{"compound": "TlSO3F", "space_group": "Pnma, no. 62", "method": "r2SCAN", "elastic constant C11 [GPa]": 33.3, "elastic constant C12 [GPa]": 22.8, "elastic constant C13 [GPa]": 13.1, "elastic constant C22 [GPa]": 50.0, "elastic constant C23 [GPa]": 16.5, "elastic constant C33 [GPa]": 33.6}
{"compound": "NiSn(SO4)2", "space_group": "C2/m, no. 12", "method": "r²SCAN+U", "elastic constant C44 [GPa]": 44.5, "elastic constant C55 [GPa]": 27.2, "elastic constant C66 [GPa]": 32.0, "elastic constant C15 [GPa]": -15.8, "elastic constant C25 [GPa]": -10.9, "elastic constant C35 [GPa]": -8.7}